First-principles data

formula	symmetry	system	functional	remark	result	lab value
La3TiAl2O9	P4/mmm	-	r²SCAN	doubtful: it includes the strain energy of another functional's geometry	formation energy -3.6 eV per atom	-
SnNiCu2	F-43m, #216	-	GGA-PBEsol	-	density of states within about 0.2 eV of the Fermi level 0.374 states/eV per atom; mean Fermi velocity 8.614 10⁵ m/s	-
Cu2LiNaO4	P-1, #2	+0.5% (010) biaxial strain	GGA-PBE	-	longest distance from Li to its first shell of neighbours 2.425 Å; strain normal to the (010) plane -0.360 %	-
ZnHgCdS3	Imm2, #44	-	Stillinger-Weber (force field)	-	shear modulus (Hill average) 28.12 GPa; Young's modulus (Hill average) 74.62 GPa; Poisson's ratio (Hill average) 0.327; longitudinal speed of sound in a polycrystal 4.384 km/s; transverse speed of sound in a polycrystal 2.224 km/s; elastic Debye temperature 260.6 K	-
PbSnCs2Cl3Br3	Pm, #6	-	LDA	-	hole mass (harmonic mean over directions) 0.160 m_e	-
wurtzite CdSe	P63mc	+0.8% biaxial strain in the (11-20) plane	HSE06@PBE	-	calculated smallest direct gap 1.365 eV	unstrained CdSe (hexagonal, P63mc): band gap 1.75 eV
AlInMgO4	R3m, #160	-1% uniaxial strain parallel to [1-100]	HSE06+D4	-	calculated smallest direct gap 4.286 eV	-
Mn6YGe6	P6/mmm, #191	-	GGA-PBE	-	calculated gap between filled and empty bands at the mesh's k-points, which can be wider than the band gap (0 if under 0.1 eV) 0.00 eV	-